First-principles data

At the DFT-r2SCAN level, an atomically thin sheet of GaIn5Te6 shows a CBM depth below vacuum of 3.84 eV. According to HSE06@PBE, an atomically thin sheet of arsenic tritelluride (under an in-plane biaxial strain of +2.4%) has a CBM depth below vacuum of 4.36 eV. According to DFT-PBE, a sheet of ScSbSe2Te (remark: doubtful) has a CBM depth below vacuum of 4.77 eV. According to DFT-PBEsol, an atomically thin sheet of zirconium diselenide has a CBM depth below vacuum of 5.20 eV. At the DFT-r2SCAN level, an atomically thin sheet of ordered Hf0.25Zr0.75S2 shows a CBM depth below vacuum of 5.24 eV. At the PW91 level, a sheet of Hf6S10TeSe (+1% biaxial strain in its plane) (remark: doubtful) shows a CBM depth below vacuum of 5.10 eV. At the r2SCAN+rVV10 level, an atomically thin sheet of BrHf2IN2 (remark: doubtful) shows a CBM depth below vacuum of 4.33 eV. At the DFT-PBEsol level, an atomically thin sheet of molybdenum disulphide (under an in-plane biaxial strain of -1.6%) shows a CBM depth below vacuum of 4.00 eV. At the HSE06@PBE level, a sheet of WSeTe (+2.4% biaxial strain in its plane) (remark: doubtful) shows a CBM depth below vacuum of 3.88 eV. According to DFT-HSE06, an atomically thin sheet of hafnium diselenide has a CBM depth below vacuum of 4.78 eV. According to AM05, a sheet of WMo2Re2S10 (+3.6% biaxial strain in its plane) has a CBM depth below vacuum of 4.51 eV. According to MS2, an atomically thin sheet of molybdenum ditelluride has a CBM depth below vacuum of 3.78 eV. According to DFT-PBEsol, a sheet of GeS2 (-1.5% uniaxial strain in its plane, at right angles to a shortest lattice vector) has a CBM depth below vacuum of 4.07 eV. At the DFT-PBE level, an atomically thin sheet of HfSSe (+3.2% uniaxial strain along the shortest lattice vector, other dimensions fixed) shows a CBM depth below vacuum of 4.97 eV. At the DFT-PBE level, an atomically thin sheet of bismuth(III) selenide shows a CBM depth below vacuum of 5.11 eV. According to PW91, a sheet of SnGeSe2 (+1.2% biaxial strain in its plane) (remark: doubtful) has a CBM depth below vacuum of 3.76 eV. At the DFT-PBEsol level, an atomically thin sheet of Hf2PtS8Sn shows a CBM depth below vacuum of 5.35 eV. According to optB86b-vdW, an atomically thin sheet of tungsten diselenide (under an in-plane biaxial strain of +4%) has a CBM depth below vacuum of 4.26 eV. According to rev-vdW-DF2, an atomically thin sheet of Ge4SSeTe2 has a CBM depth below vacuum of 3.86 eV. According to DFT-HSE06, an atomically thin sheet of ordered W0.5Mo0.5S2 has a CBM depth below vacuum of 3.85 eV. At the DFT (LDA) level, an atomically thin sheet of NbReS6W (uniaxial strain of +1% in the sheet plane, transverse to the shortest primitive vector, no Poisson relaxation) shows a CBM depth below vacuum of 4.75 eV. At the DFT-r2SCAN level, an atomically thin sheet of Hf3S5Se shows a CBM depth below vacuum of 5.03 eV. At the revPBE+D3(BJ) level, an atomically thin sheet of BiSbTe3 shows a CBM depth below vacuum of 3.87 eV. At the PBE0@PBE level, an atomically thin sheet of germanium phosphide shows a CBM depth below vacuum of 3.37 eV.